Calculated properties

Formula	Symmetry	Case	Functional	Remark	Result	experiment
the gas-phase insertion Sn(CH3)4 + SiCl2 → Sn(SiCl2CH3)(CH3)3	-	-	ωB97X-D3(BJ)	-	reaction entropy at 298 K and 1 bar -153.2 J/(mol K); zero-point contribution to the reaction enthalpy 7.9 kJ/mol	-
diamond cubic Si	Fd-3m	Au on Si's site next to interstitial Fe, charge +1, spin 1, about Cs symmetry, nucleus: Si with 3 Si at 2.34 to 2.35 Å, 1 Au at 2.48 Å and 1 Fe at 2.85 Å, 2.85 Å from the atom with the most spin	DD-PBE0 on HSE06 geometries	may be spin-contaminated; the isotropic part lacks core polarization	isotropic ²⁹Si hyperfine coupling a 18.9 MHz; axial ²⁹Si hyperfine coupling b (A∥ = a + 2b) 11.0 MHz	-
monoclinic Ga2O3	-	Ir atom occupying a Ga lattice site (Ir_{Ga}), gallium site having 6 oxygen neighbours, mean distance 2.00 Å, excess of spin-up over spin-down worth 1 μB at charge +1 and 0 μB at charge 0	HSE06	-	transition level above valence band (+1/0) 2.32 eV; transition level below conduction band (+1/0) 1.89 eV	Ga2O3 (C2/m): defect level below the conduction band 2.25 eV (single crystal, for Ir, deep donor, Ir3+/Ir4+, Ga(II) site, optical threshold, photoinduced IR absorption)
second intermediate in the aqueous cleavage of the Ge-H bond of GeH2(GeH3)-H (a cluster model of germanium) by NH2O⁻	-	3 further explicit waters, etchant at 1 mol/L, associative path; at this point: with the bond broken and a new group on the center	ωB97M-V/SMD//B3LYP-D4	-	intrinsic atomic orbital charge on the central Ge 0.68 e; intrinsic atomic orbital charge on the leaving H -0.59 e; Ge-O Wiberg bond order (new bond) 0.67	-
otherwise clean AlN(10-10) surface	-	reaction Ga(C2H5)3(g) + NH2* → NH(Ga(C2H5)2)* + C2H6(g) (exchange with a surface group; the two bonds swap partners) at a surface Al atom, H* on an N next to the site, 1.23 nm² cell	rev-vdW-DF2//r2SCAN+rVV10	not checked against measurements; crowded by its periodic images	activation barrier (from the adsorbed state) 1.75 eV; transition-state energy (relative to the separated reactants) -0.17 eV; reverse barrier (from the adsorbed products) 1.54 eV	-
non-crystalline In–Ga–Zn oxide with [In]:[Ga]:[Zn] = 2:1:1	-	O atom (neighbours Ga at 1.89 Å (which has 3 O), Zn at 1.98 Å (4 O), In at 2.09 Å (5 O); 2.6 Å from the defect) at an O vacancy (charge 0; the missing O was bonded to 2 In and 1 Ga; nearest metals Ga at 1.6 Å, In at 1.7 Å, In at 2.2 Å, Zn at 3.8 Å and In at 3.9 Å)	LAK with a full core hole on r2SCAN geometries	such values missed their lab check; a learned potential made the glass	shift of the onset of the O K-edge absorption (relative to the same atom without the defect) -0.94 eV; shift of the centroid of the O K-edge absorption (relative to the same atom without the defect) -0.07 eV	-
gas-phase reaction InMeCl2 → InCl2 + Me	-	-	a collision-limit estimate on PBE0-D3(BJ)	not checked against measurements	log10 of an upper bound on the high-pressure rate constant in s⁻¹ (200 °C) -10.3; log10 of an upper bound on the high-pressure rate constant in s⁻¹ (300 °C) -5.4; log10 of an upper bound on the high-pressure rate constant in s⁻¹ (400 °C) -2.0	-
luzonite Ga3AlAs4	P-43m	Co interstitial defect (Co_{i}), ordered phase of the alloy	DD-RSH-CAM	-	distance from the Co atom to its nearest neighbour, As (charge +2) 2.51 Å; distance from the Co atom to its nearest neighbour, Al (charge +1) 2.56 Å	-
amorphous form of In2O3	-	In atom (with a share of the trapped electrons; neighbours O at 2.10, 2.16, 2.16 and 2.58 Å; nearest metal In at 2.75 Å; 3.05 Å from the defect) at interstitial H (charge -1; as a hydroxyl; nearest metals In at 2.6 Å, In at 2.7 Å, In at 2.7 Å, In at 2.9 Å and In at 2.9 Å)	r²SCAN	such values missed their lab check, which had only other elements; a learned potential made the glass; metals trap two of the electrons, and in HSE06 such forms are almost never as stable as charge +1; includes a lasting rearrangement of the glass	quadrupole coupling C_Q of ¹¹⁵In -267 MHz; field-gradient asymmetry η 0.45	-
bixbyite Sc2O3	-	N–Zr complex (N_{O}–Zr_{Sc}), defect charge -2, Sc site with CN = 6, host d(Sc–O) = 2.08–2.16 Å	r²SCAN	-	Bader charge of O (one atom 2.2 Å from the defect's centre) -1.38 e; Bader charge of O (one atom 2.3 Å from the defect's centre) -1.37 e; Bader charge of O (one atom 2.4 Å from the defect's centre) -1.38 e; Bader charge of Sc (one atom 2.4 Å from the defect's centre) 2.02 e; Bader charge of Sc (one atom 2.5 Å from the defect's centre) 2.02 e; Bader charge of Sc (one atom 2.6 Å from the defect's centre) 2.03 e	-
tetragonal rutile SnO2	-	Mn atom occupying a Sn lattice site (Mn_{Sn}), neutral defect with 3 unpaired electrons, concentration 1 × 10²⁰ cm⁻³, directionally averaged	r2SCAN + T-matrix and Boltzmann transport	this method missed its lab check; leaves out scattering by the defect's spin or reorientation	lattice thermal conductivity at 300 K (with only the defect's mass change) 42.6 W/(m K); lattice thermal conductivity at 300 K (with only the defect's force-constant change) 43.2 W/(m K)	-
cubic diamond (C)	-	Mg–Si complex (Mg_{C}–Si_{C}), charge +1, spin 1/2, about Cs symmetry, nucleus: Mg with 9 C at 1.82 to 2.12 Å and 1 Si at 2.23 Å, part of the defect, 1.85 Å from the atom with the most spin	HSE06	probably depends on the cell's size	quadrupole coupling eQVzz/h of ²⁵Mg -9.41 MHz; field-gradient asymmetry η 0.61; net spin on the atom (in its Voronoi cell) 0.024 electrons; net p spin on the atom (in its PAW sphere) 0.010 electrons; net d spin on the atom (in its PAW sphere) 0.012 electrons	-
HfZrO4	Pc	Al on Zr's site, net spin 1 μB at charge 0 and 0 μB at charge -1	r²SCAN	the same atoms are lower as another defect; from an extrapolated curve; such barriers missed their lab check, and real ones can be far lower	Marcus capture barrier (electron capture at charge 0) 1.90 eV	-
monoclinic HfO2	P21/c	La on Hf's site next to Si on Hf's site, charge -1, atom: O with 3 Hf at 2.02 to 2.14 Å, 3.2 Å from the defect	PBEsol ΔSCF on r2SCAN geometries	such values missed their lab check	core-level O 1s binding-energy shift (relative to the same site in the perfect crystal) -1.14 eV; core-level O 1s binding-energy shift (relative to the mean over O's sites in the perfect crystal) -0.90 eV	-
the gas-phase protolysis Ti(OH)3Br + H2O → Ti(OH)4 + HBr	-	-	r2SCAN-D4//ωB97X-D3(BJ)	the same calculation in ωB97M-V missed its lab check on transition metals' reaction enthalpies	reaction enthalpy at 298 K 33.7 kJ/mol	-
non-crystalline In–Ga–Zn oxide with [In]:[Ga]:[Zn] = 2:3:1	-	O atom (neighbours Ga at 1.85 Å (which has 4 O), In at 2.10 Å (6 O), In at 2.12 Å (5 O)), quenched structure 4, no defects, broadening of 1 eV, energy axis shifted so the ZnO peak matches experiment	r2SCAN with a full core hole	not checked against measurements; a learned potential made the glass	peak cross-section of the O K-edge absorption (1st of 4 peaks) 0.77 Mb; peak cross-section of the O K-edge absorption (2nd of 4 peaks) 0.69 Mb; peak cross-section of the O K-edge absorption (3rd of 4 peaks) 0.93 Mb; peak cross-section of the O K-edge absorption (4th of 4 peaks) 0.35 Mb	-
AlH2I on η2-CuAl(001), Al/Cu termination, axes chosen so that b < c < a	-	-	detailed balance with unit sticking on optB88-vdW//rev-vdW-DF2	the same calculation in rev-vdW-DF2 missed its lab check on binding energies	log10 of the desorption rate constant in s⁻¹ (200 °C) -5.6; log10 of the desorption rate constant in s⁻¹ (300 °C) -1.6; log10 of the desorption rate constant in s⁻¹ (400 °C) 1.1	-
first transition state in the aqueous cleavage of the Si-O bond of Si(OH)-O at a corner of the cube Si8O12, whose other corners bear H (a cluster model of SiO2) by water (helped by H3PO4)	-	3 further explicit waters, etchant at 1 mol/L, associative path; at this point: Si-O forms and 2 H transfers	ωB97M-V/SMD//B3LYP-D4	-	Si-O Wiberg bond order (bond to the leaving group) 0.52; intrinsic atomic orbital charge on the central Si 1.87 e; intrinsic atomic orbital charge on the leaving O -1.00 e; Si-O Wiberg bond order (forming bond) 0.49	-
dissociation of adsorbed Mo(CO)6 into adsorbed Mo(CO)5 and CO on the Si-terminated (112) surface of tetragonal MoSi2 carrying 19.4 Mo atoms per nm²	-	lateral cell area: 1.65 nm²	RPBE//rev-vdW-DF2	only an estimate, as no saddle converged; the clean surface's value is doubtful	energy of the transition state less that on the clean surface, both relative to the gas -4.15 eV	-
amorphous In-Ga-Zn oxide (In:Ga:Zn = 1:3:2)	-	Ga atom (neighbours O at 1.83, 1.83 and 1.94 Å; H at 1.55 Å; nearest metal Zn at 2.78 Å; 1.55 Å from the defect) at interstitial H (charge -1; as H on metal; nearest metals Ga at 1.6 Å, Zn at 2.3 Å, Zn at 2.4 Å, Ga at 2.7 Å and Zn at 3.1 Å)	r2SCAN ΔSCF	not checked against measurements; a learned potential made the glass; usually not the lowest form at this charge; without the cell's charged background, about 0.2 eV higher per unit of positive charge	core-level Ga 2p binding-energy shift (relative to its element's mean in the defect-free film) -0.15 eV	-
gaseous SbO2Cl	-	name: chlorodioxoantimony	binary-encounter-Bethe (BEB) theory on Hartree-Fock orbitals with an ωB97M-V threshold	this method missed its lab check	peak total electron-impact ionization cross section 8.82 Å²	-
V_O–H complex near the Al2O3/GaN(0001) interface	-	interface 1 between GaN (Ga face, (0001)) and amorphous Al2O3, 4.8 Å into the Al2O3	HISS	one site in one model; includes a wider rearrangement of the stack; the defect moves or rebonds away from this site; a lower structure may be missing; the passivant doesn't stay bonded at the defect; not checked against measurements	passivation reaction energy (negative if exothermic) exchanging atoms with H2 molecules (Fermi level at mid-gap of GaN) 0.23 eV	-
pre-reaction complex of the gas-phase abstraction Sc(N(CH3)2)3 + CH3 → Sc(CH3NCH2)(N(CH3)2)2 + CH4	-	2S+1 = 2	ωB97X-D3(BJ)	-	C-H distance (bond that the reaction breaks) 1.11 Å; C-H Mayer bond order (bond that the reaction breaks) 0.94; C-H distance (bond that the reaction forms) 2.92 Å; C-H Mayer bond order (bond that the reaction forms) 0.00	-
Ni2Al3	P-3m1	Os on Al's site, the lowest of the inequivalent sites	RPBE on r2SCAN geometries	not checked against measurements	solution energy (against bulk Os and bulk Al) 2.26 eV	-
4H-SiC(000-1) with bilayer-height steps and H termination away from the reaction site	-	reaction SiH2Cl* + H* → SiH2* + HCl(g) (elimination from an adsorbed fragment; the group's Cl leaves with the other site's H, and its Si atom bonds to that site) at an atom of a step's edge and a top atom bonded to it (Si-SiH2Cl and C-H), lateral cell area of 2.62 nm²	ωB97M-V//r2SCAN+rVV10 with a CCSD(T) cluster correction	not checked against measurements	activation barrier 3.09 eV; reverse barrier (from the adsorbed products) 0.29 eV; overall barrier (largest rise from any state to a later one, desorption included) 3.09 eV	-
the aqueous cleavage of the Si-N bond of Si(NH2)2(OH)-NHSiH3 (a cluster model of silicon nitride) by OH⁻	-	6 further explicit waters, etchant at 1 mol/L, associative path	PBE0-D3(BJ)/SMD//B3LYP-D4	this method missed its lab check	Gibbs energy of the fourth transition state relative to the separated reactants (H transfer, 25 °C) 21.6 kJ/mol; Gibbs energy of the fourth intermediate relative to the separated reactants (adduct, 25 °C) 17.8 kJ/mol; Gibbs energy of the fifth transition state relative to the separated reactants (Si-N breaks and H transfer, 25 °C) 19.8 kJ/mol; Gibbs energy of the product complex relative to the separated reactants (25 °C) -38.4 kJ/mol	-
gaseous POBr3	-	name: tribromooxophosphorus	binary-encounter-Bethe (BEB) theory on Hartree-Fock orbitals with an ωB97M-V threshold	not checked against measurements	electron-impact ionization rate coefficient (Maxwellian electrons, kT = 2 eV) 2.6e-16 m³/s	-
interstitial H near the HfO2/GaN(0001) interface	-	1.1 Å into the amorphous HfO2 from interface 1, the Ga face, (0001), of GaN against HfO2, bonded to 1 O at charge +1, bonded to 1 Ga + 1 Hf at charge -1	r²SCAN	one site in one model; a metastable level in HSE06; the H stays a proton, with its electrons on the stack's own atoms; its depth differs with its charge; the same calculation in HSE06 missed its lab check	transition level above valence band of GaN (0/-1) 1.06 eV	-
amorphous In-Ga-Zn oxide (In:Ga:Zn = 1:4:1)	-	102 O atoms, defect-free, quenched sample 8	HSE06 on r2SCAN geometries	such values missed their lab check; a learned potential made the glass	mean size of the quadrupole coupling C_Q of ¹⁷O (over all) 4.68 MHz; mean size of the quadrupole coupling C_Q of ¹⁷O (over the 77 bonded to 3 metals) 5.25 MHz; mean size of the quadrupole coupling C_Q of ¹⁷O (over the 25 bonded to 4 metals) 2.90 MHz	-
GaN	-	Al–Li complex (Al_{Ga}–Li_{Ga}), charge 0, spin 1, about C1 symmetry, nucleus: N with 3 Ga at 1.95 Å and 1 Li at 2.32 Å, with the most spin, mean of 2 alike	r2SCAN on HSE06 geometries	in a test radical the isotropic part was over 25% off the all-electron value	isotropic ¹⁴N hyperfine coupling a 22.4 MHz; axial ¹⁴N hyperfine coupling b (A∥ = a + 2b) 15.5 MHz	-
Ge-terminated Si(001)-(2×1), clean apart from the reaction site, with Ge as the top atomic layer	-	reaction AsH2* → AsH* + H* (decomposition of an adsorbed fragment; the group's H moves to a surface Ge atom that is two bonds from its site, and its As atom bonds to a surface Ge atom that is two bonds from its site) at the two atoms of one dimer (Ge-AsH2 and Ge-H), lateral cell area of 2.36 nm²	RPBE//r2SCAN+rVV10	not checked against measurements; a bare dimer is flat rather than buckled in some state; a state with two lone dangling bonds may have a lower, spin-polarized form	reaction energy 0.38 eV	-
aqueous cleavage of the Si-Si bond of Si(NH2)3-SiH3 (a cluster model of silicon-rich nitride) by F⁻	-	3 additional explicit water molecules, 1 M etchant, associative mechanism	DLPNO-CCSD(T)/CBS//B3LYP-D4 plus ωB97M-V/SMD solvation	this method missed its lab check; the change with temperature is unreliable	log10 of the Eyring rate per bond in s⁻¹ (80 °C, 1 mol/L of etchant) 1.3	-